DFT results

DFT-r2SCAN gives LaNi2Pb (space group #51) a formation enthalpy of -0.4 eV/atom.
DFT-r2SCAN gives rocksalt HgS a calculated density of 9.129 g/cm^3, a ⟨dNN⟩ of 2.766 Å, a lattice parameter a of 5.532 Å and a mean bond length at the Hg site for 6-fold coordination of 2.766 Å. As measured, HgS (trigonal, red, P3121) has a density of 8.1 g/cm³ (293 K).
DFT-r2SCAN gives Li2Lu2Pd2SiGe (space group #160) (1:1 superlattice) a CBM effective mass of 0.36 m_0.
DFT-HSE06 predicts that BaAu3Ga (space group #107) has a D(E) averaged from about 0.4 eV below to about 0.4 eV above EF of 0.363 states/eV per atom.
PET-OMat-S (machine-learned potential) predicts that LaNiSnGe (space group #63) has a volume per atom of 22 Å3/atom.
PET-OMat-S (machine-learned potential) gives SrMgPH (space group P-6m2) a G_VRH of 30.81 GPa, a Hill Young's modulus EH of 76.52 GPa, a largest normal-mode wavenumber at the simulation cell's Brillouin-zone center of 841.9 1/cm, a Poisson's ratio (Voigt–Reuss–Hill average) of 0.242, a longitudinal wave speed cL in a polycrystal of 5.318 km s⁻¹ and a S-wave velocity of the polycrystalline material of 3.103 km s⁻¹.
TASK gives Ta2VRu (space group #123) a D(E) averaged from about 0.4 eV below to about 0.4 eV above EF of 0.506 states/eV per atom.
OFR2 gives A15 V3Ga a D(E) averaged from about 0.4 eV below to about 0.4 eV above EF of 1.353 states/eV per atom, a spin polarisation in the vicinity of the Fermi level of -8.02 % and a highest spin magnetic moment among all atomic sites of 0.301 μB.
DFT (LDA) predicts that Cs3RbK2As2 (space group P3m1) has a theoretical bandgap energy of 0.0 eV.
r²SCAN+rVV10 predicts that TaRhCuNi3 (space group #160) has a D(E) averaged from about 0.4 eV below to about 0.4 eV above EF of 0.909 states/eV per atom.
GLLB-SC gives BaCaSTe (space group #11) (remark: doubtful) a CBM effective mass of 0.42 m_0.
DFT-HSE06 gives LaAgCdP2 (space group #156) a formation enthalpy of -0.8 eV/atom.